DFT results

Q: What does RPBE on r²SCAN geometries give for K on Ti's site in amorphous TiN (mean over sites) (remark: not checked against measurements; a learned potential made the glass; some hops differ from the host atom's; only 2 sites gave a value; sites were chosen for an easy hop of the host's atom)?
A: The defect-pair binding energy with a neighbouring V_Ti (positive: attractive, negative: repulsive) is -0.01 eV and the E_a(vacancy hop) − E_a(Ti self-hop), from barrier difference minus vacancy binding is -0.03 eV.

Q: What does RPBE on r²SCAN geometries give for Hf substituted at the Ti position in non-crystalline Ti47N33O20 (mean over sites) (remark: not checked against measurements; a learned potential made the glass; sites were chosen for an easy hop of the host's atom)?
A: The defect-pair binding energy with a neighbouring V_Ti (positive: attractive, negative: repulsive) is 0.24 eV, the barrier to jump into a neighbouring Ti vacancy is 0.93 eV and the E_a(vacancy hop) − E_a(Ti self-hop), from barrier difference minus vacancy binding is -0.26 eV.

Task: estimate the PBEsol on r²SCAN geometries result for Ga on Ti's site in amorphous TiSi (mean over sites) (remark: not checked against measurements; a learned potential made the glass; some hops differ from the host atom's; only 2 sites gave a value; sites were chosen for an easy hop of the host's atom).
Answer: defect-pair binding energy with a neighbouring V_Ti (positive: attractive, negative: repulsive) -0.36 eV

Q: What does PBEsol on r²SCAN geometries give for B on Ti's site in amorphous TiN (mean over sites) (remark: not checked against measurements; a learned potential made the glass; some hops differ from the host atom's; only 2 sites gave a value; sites were chosen for an easy hop of the host's atom)?
A: The defect-pair binding energy with a neighbouring V_Ti (positive: attractive, negative: repulsive) is 0.32 eV and the E_a(vacancy hop) − E_a(Ti self-hop), from barrier difference minus vacancy binding is -0.38 eV.

Q: What does r²SCAN give for Mg substituted at the Ti position in non-crystalline Ti38B25N37 (mean over sites) (remark: not checked against measurements; a learned potential made the glass; some hops don't start from their lowest state; sites were chosen for an easy hop of the host's atom)?
A: The defect-pair binding energy with a neighbouring V_Ti (positive: attractive, negative: repulsive) is 0.20 eV, the barrier to jump into a neighbouring Ti vacancy is 0.29 eV and the E_a(vacancy hop) − E_a(Ti self-hop), from barrier difference minus vacancy binding is -1.32 eV.

Task: estimate the r²SCAN result for Zr substituted at the Ti position in non-crystalline TiSi (mean over sites) (remark: not checked against measurements; a learned potential made the glass; sites were chosen for an easy hop of the host's atom).
Answer: defect-pair binding energy with a neighbouring V_Ti (positive: attractive, negative: repulsive) 0.21 eV, barrier to jump into a neighbouring Ti vacancy 1.02 eV and E_a(vacancy hop) − E_a(Ti self-hop), from barrier difference minus vacancy binding -0.16 eV

Q: What does RPBE on r²SCAN geometries give for Be substituted at the Ti position in non-crystalline Ti47N33O20 (mean over sites) (remark: not checked against measurements; a learned potential made the glass; some hops differ from the host atom's; only 2 sites gave a value; sites were chosen for an easy hop of the host's atom)?
A: The defect-pair binding energy with a neighbouring V_Ti (positive: attractive, negative: repulsive) is 0.13 eV and the E_a(vacancy hop) − E_a(Ti self-hop), from barrier difference minus vacancy binding is -0.65 eV.

Q: What does r²SCAN give for Ag substituted at the Ti position in non-crystalline Ru50Ti50 (mean over sites) (remark: not checked against measurements; a learned potential made the glass; only 1 site gave a value; sites were chosen for an easy hop of the host's atom)?
A: The defect-pair binding energy with a neighbouring V_Ti (positive: attractive, negative: repulsive) is 0.18 eV and the barrier to jump into a neighbouring Ti vacancy is 0.69 eV.

Task: estimate the PBEsol on r²SCAN geometries result for P substituted at the Ti position in non-crystalline TiSi (mean over sites) (remark: not checked against measurements; a learned potential made the glass; some hops don't start from their lowest state; some hops differ from the host atom's; sites were chosen for an easy hop of the host's atom).
Answer: defect-pair binding energy with a neighbouring V_Ti (positive: attractive, negative: repulsive) -0.43 eV

Q: What does RPBE on r²SCAN geometries give for Zn substituted at the Ti position in non-crystalline Ti38B25N37 (mean over sites) (remark: not checked against measurements; a learned potential made the glass; sites were chosen for an easy hop of the host's atom)?
A: The defect-pair binding energy with a neighbouring V_Ti (positive: attractive, negative: repulsive) is 0.29 eV.